Crystal & Space group & Theory & Result & measured \\
\hline
hexagonal WMo$_2$AlC$_2$ & No. 194 & DFT-r2SCAN & density 9.483 g/cm³; mean distance to the nearest neighbour 2.233 Å; lattice constant a 3.056 Å; lattice constant c 18.48 Å; mean distance from the W site to its 6 nearest neighbours 2.179 Å & - \\
tetragonal MnSi$_2$ (manganese disilicide) & No. 123 & DFT-r2SCAN & density 4.805 g/cm³; mean distance to the nearest neighbour 2.363 Å; lattice constant a 2.739 Å; lattice constant c 5.119 Å; mean distance from the Mn site to its 8 nearest neighbours 2.379 Å & MnSi2 (tetragonal): density 5.24 g/cm³ \\
TiZn2Al & P4/mmm & DFT-r2SCAN & density 5.787 g/cm³; mean distance to the nearest neighbour 2.737 Å; lattice constant a 3.871 Å; lattice constant c 3.937 Å; mean distance from the Ti site to its 12 nearest neighbours 2.753 Å & - \\
tetragonal CaY$_2$InO & No. 123 & DFT-r2SCAN & density 5.276 g/cm³; mean distance to the nearest neighbour 2.592 Å; lattice constant a 4.787 Å; lattice constant c 4.789 Å; mean distance from the O site to its 6 nearest neighbours 2.394 Å & - \\